{"compound": "O*-assisted removal of acac from adsorbed Mo(acac) on Mo(111), leaving Mo* and adsorbed CH₃C(O)₂CHC(CH₃)O", "system": "acac: acetylacetonate", "method": "rev-vdW-DF2", "remark": "the saddle is only one stage's, and another may be higher; DFT didn't follow the whole path", "Mo–O distance in the transition state, breaking bond [Å]": 2.97, "forming C-O bond distance at the TS [Å]": 1.45, "magnitude of the imaginary frequency at the transition state in the rigid-slab approximation [cm^-1]": 107, "q_ads(TS), net Bader charge [e]": -1.91, "E_ZPE(TS) − E_ZPE(IS) [eV]": 0.04}